DFT results

Within PBEsol with a finer k-mesh on r2SCAN+rVV10 geometries, a shorted capacitor of tetragonal (P4mm) PbTiO3 (001) between Pt(001) electrodes (17 cation planes thick, ending in TiO2, fcc Pt strained to fit the film, abrupt single-domain model, with Sn in place of all the outermost cations at its top interface, polarized toward the top interface) (remark: the same calculation in HSE06 missed its lab check; carriers spilled into the film in r2SCAN+rVV10, so barriers and fields reflect a pinned band edge, not the interface) is found to have an electron barrier (interface that the polarization points away from) of 1.00 eV, an electron barrier (interface that the polarization points toward) of 2.05 eV, a hole barrier (interface that the polarization points away from) of 0.74 eV and a hole barrier (interface that the polarization points toward) of -0.31 eV.

Within DD-RSH-CAM + a hydrogenic model with r2SCAN's band mass, a Hf dopant on a Ga site in GaN (remark: spin-orbit coupling matters here, and is left out; less sure for a partly filled d or f shell; this method missed its lab check) is found to have a transition level above valence band (+1/0) of 3.61 eV and a transition level below conduction band (+1/0) of 0.03 eV.

Within PBE0-D3(BJ)/SMD//B3LYP-D4, the reaction H2SO4 + Mo(O)2(OH)(OMo(O)2(OH)) → S(O)2(OH)(OMo(O)2(OH)) + Mo(O)2(OH)2 in water (purely implicit solvation in pure water, undissociated molecules at 1 M) (remark: checked against only a few measurements) is found to have a Gibbs energy of reaction at 25 °C of 20.4 kJ/mol.

An O atom (bonded to 3 In and 1 Ga; to 2 In and 1 Ga without the defect; 3.71 Å from the defect) at an O vacancy holding two H (charge 0; as one H on metal and a hydroxyl; the missing O was bonded to 3 In; nearest metals In at 2.0 Å, In at 2.1 Å, In at 2.3 Å, Zn at 3.0 Å and Zn at 3.2 Å) in non-crystalline InGaZnO4 was studied in LAK on r2SCAN geometries (remark: such values missed their lab check; a learned potential made the glass; it may ionize in a larger cell; includes a lasting rearrangement of the glass), where its quadrupole coupling C_Q of ¹⁷O equals -3.50 MHz.

the aqueous cleavage of the Si-C bond of Si(NH2)3-CH2SiH3 (a cluster model of SiCN) by acid hydrolysis with H3O⁺ (3 further explicit waters, etchant at 1 mol/L, associative path) was studied in ωB97M-V/C-PCM//B3LYP-D4 (remark: this method missed its lab check; probably overstates the barrier, as another protonated group would leave first), where its Gibbs energy barrier at 25 °C (largest rise from the reactants or any minimum reached first) equals 149.1 kJ/mol and its log10 of the Eyring rate per bond in s⁻¹ (25 °C, 1 mol/L of etchant) equals -13.3.

Within r2SCAN + a Boltzmann size-effect model, V in Im-3m (monocrystalline with (110) top facet, current flow along [1-11], zero surface specularity) (remark: the mean free path is too short for Boltzmann transport to be reliable) is found to have a thin-film resistivity at 295 K (5 nm thick) of 32.4 μΩ cm, a thin-film resistivity at 295 K (10 nm thick) of 30.9 μΩ cm and a thin-film resistivity at 295 K (20 nm thick) of 30.2 μΩ cm.

Within rev-vdW-DF2, the band of the Hf-Cl stretch of Cl bonded to Hf (one mode per cell) at the reacting site after the step HfCl4 → HfCl3* + Cl* on clean Mo(110) surface (A_cell = 1.1 nm²) (remark: such values missed their lab check in r2SCAN+rVV10; the product may have lower forms) is found to have a harmonic wavenumber of 355 cm-1.

a self-supporting (001)-cut sheet of tetragonal anatase (I41/amd) TiO2 made up of 6 layers of cations (double-sided adsorption, 1 NH3 per side per (2×2) cell of 57 Å²) was studied in LDA on r2SCAN+rVV10 geometries (remark: not checked against measurements), where its surface energy (mean of both faces, relative to the crystal and free NH3 at 0 K) equals 0.89 J/m2 and its energy change from the bare film (per NH3 taken up, negative if favorable) equals -1.554 eV.

An O atom (neighbours Ga at 1.86 Å (which has 4 O), Ga at 1.87 Å (4 O), Ga at 1.88 Å (3 O); 3.61 Å from the defect) at an O vacancy holding one H (charge 0; as H on metal; the missing O was bonded to 1 In, 1 Ga and 1 Zn; nearest metals In at 1.9 Å, Zn at 2.1 Å, Ga at 2.3 Å, In at 3.3 Å and In at 3.4 Å) in amorphous multicomponent oxide with In, Ga and Zn cations in a mole ratio of 2:3:1 was studied in HSE06 on r2SCAN geometries (remark: a learned potential made the glass; it may ionize in a larger cell; this form is never the stable one in HSE06), where its net s spin on the atom (in its PAW sphere) equals 0.006 electrons and its net p spin on the atom (in its PAW sphere) equals 0.036 electrons.

Within ωB97M-V/C-PCM//B3LYP-D4, the aqueous cleavage of the Si-O bond of SiF2-O in the ring SiF2O(SiH2O) (a cluster model of strained SiO2) by OH⁻ (3 further explicit waters, etchant at 1 mol/L, associative path) (remark: this method missed its lab check; the change with temperature is unreliable; rough, as its top isn't a saddle) is found to have a log10 of the Eyring rate per bond in s⁻¹ (80 °C, 1 mol/L of etchant) of 5.5.

Within r2SCAN-D4//PBE0-D3(BJ), the gas-phase reaction Pt(MeCp)Me3 + HF → PtMe3F + MeCpH (remark: not checked against measurements) is found to have a reaction enthalpy at 298 K of 108.7 kJ/mol.

A surface Hf atom (bonded to 5 O, and to O of the adsorbate; 0.7 Å below the adsorbate-free surface's top heavy atom) beside reacted MoO2Cl2 (split into ClMoO2 (on Hf and O) and Cl (on Hf)) on bare, unpassivated (001) surface of the monoclinic polymorph of HfO2 (θ = 0.95 nm⁻²) was studied in HSE06 ΔSCF on r2SCAN+rVV10 geometries (remark: its lab check passed, but had no case like this; the surface is metastable, as it has a lower form; its calibration, in a metal, may not carry over; other products may be lower; less sure for a transition metal in a compound), where its core-level Hf 4f7/2 binding energy (from the vacuum level of the adsorbate-free surface, calibrated to one measured line) equals 21.98 eV.

the gas-phase reaction RuCl4 → RuCl3 + Cl was studied in a collision-limit estimate on ωB97M-V//PBE0-D3(BJ) with Lindemann falloff (remark: not checked against measurements; a ground state's spin is unsure; the products need a change of spin), where its log10 of an upper bound on the rate constant in s⁻¹ (300 °C, in 100 Pa of N2) equals -6.2.

Within HSE06 (relaxed in HSE06), missing oxygen atom in amorphous Ga-Zn oxide with an Ga-to-Zn atomic ratio of 1:2 (156-atom model no. 5, E_F = E_CBM, chemical potential from ½O2) (remark: a learned potential made the glass; not checked against measurements) is found to have a lowest formation energy plus long-range migration barrier (charge +2) of 4.88 eV.

Within scalar-relativistic r2SCAN, the isolated neutral S–Au diatomic system (lowest-lying state found, classical elastic scattering, repulsive part of the interaction, vs. relative kinetic energy) (remark: not checked against measurements) is found to have a momentum-transfer cross section (at 100 eV) of 4.07 Å², a momentum-transfer cross section (at 300 eV) of 2.60 Å², a momentum-transfer cross section (at 1000 eV) of 1.42 Å² and a momentum-transfer cross section (at 3000 eV) of 0.722 Å².

Within r2SCAN+rVV10, (Al, Mo) co-doped rutile TiO2 with 2 Al and 1 Mo on Ti sites in 8 formula units (lowest-energy configuration found, zero stress, space group Imm2, ideal rutile axes a ≤ b) (remark: this method missed its lab check; the cell is polar, so this may be a frozen ferroelectric's response; undoped rutile TiO2 comes out much too soft) is found to have a soft-mode frequency along a of 91 cm-1, a soft-mode frequency along b of 91 cm-1, a soft-mode frequency along c of 214 cm-1, a soft-mode share of the ionic permittivity along a of 0.13, a soft-mode share of the ionic permittivity along b of 0.13 and a soft-mode share of the ionic permittivity along c of 0.21.